First-principles data

Within PBE0-D3(BJ), gaseous CH3CH2N(CH3)CH3 is found to have a shortest carbon-hydrogen distance of 1.090 Å, a max. C-H bond length of 1.11 Å, a C-C distance of 1.51 Å, a shortest carbon-nitrogen distance of 1.440 Å and a max. C-N bond length of 1.45 Å.